First-principles data

Q: What does LAK ΔSCF on r2SCAN geometries give for the O atom (of those within 4 Å) whose 1s level changes most at an O vacancy holding one H (charge -1; with two electrons trapped on metals) in a-InGaO (In:Ga = 1:5) (remark: not checked against measurements; a learned potential made the glass; some sites may ionize in a larger cell; some sites aren't minima in HSE06; some sites include a lasting rearrangement of the glass; most sites are probably less stable than at charge +1)?
A: The site-to-site variation (1σ) in the O 1s core-level shift across 29 sites is 0.52 eV.

Task: estimate the LAK ΔSCF on r2SCAN geometries result for the O atom (of those within 4 Å) whose 1s level changes most at an O vacancy (charge +2) in a-InZnO (In:Zn = 1:3) (remark: not checked against measurements; a learned potential made the glass; some sites include a lasting rearrangement of the glass).
Answer: site-to-site variation (1σ) in the O 1s core-level shift across 34 sites 0.38 eV

Task: estimate the r2SCAN ΔSCF result for the O atom (of those within 4 Å) whose 1s level changes most at an O vacancy holding one H (charge -1; with two electrons trapped on metals) in amorphous indium gallium zinc oxide with an atomic ratio of In:Ga:Zn = 4:2:3 (remark: not checked against measurements; a learned potential made the glass; most sites may ionize in a larger cell; some sites include a lasting rearrangement of the glass; most sites are probably less stable than at charge +1).
Answer: site-to-site variation (1σ) in the O 1s core-level shift across 23 sites 0.52 eV

Q: What does r2SCAN ΔSCF give for a hydroxyl's O at interstitial H (charge -1; with two electrons trapped on metals) in amorphous indium gallium zinc oxide with an atomic ratio of In:Ga:Zn = 1:1:2 (remark: a learned potential made the glass; most sites may ionize in a larger cell; some sites aren't minima in HSE06; most sites include a lasting rearrangement of the glass; most sites are probably less stable than at charge +1)?
A: The site-to-site variation (1σ) in the O 1s core-level shift across 33 sites is 0.43 eV.

Task: estimate the HSE06 ΔSCF on r2SCAN geometries result for the O atom (of those within 4 Å) whose 1s level changes most at an O vacancy holding one H (charge -1; with two electrons trapped on metals) in amorphous indium gallium zinc oxide with an atomic ratio of In:Ga:Zn = 5:1:6 (remark: not checked against measurements; a learned potential made the glass; most sites may ionize in a larger cell; some sites aren't minima in HSE06; some sites include a lasting rearrangement of the glass; most sites are probably less stable than at charge +1).
Answer: site-to-site variation (1σ) in the O 1s core-level shift across 28 sites 0.57 eV

Q: What does r2SCAN ΔSCF give for a hydroxyl's O at interstitial H (charge -1; with two electrons trapped on metals) in amorphous Ga2O3 (remark: a learned potential made the glass; some sites may ionize in a larger cell; most sites include a lasting rearrangement of the glass)?
A: The site-to-site variation (1σ) in the O 1s core-level shift across 34 sites is 0.53 eV.

Q: What does r2SCAN ΔSCF give for the O atom (of those within 4 Å) whose 1s level changes most at an O vacancy holding one H (charge +1) in a-InZnO (In:Zn = 1:2) (remark: not checked against measurements; a learned potential made the glass; some sites include a lasting rearrangement of the glass)?
A: The site-to-site variation (1σ) in the O 1s core-level shift across 21 sites is 0.29 eV.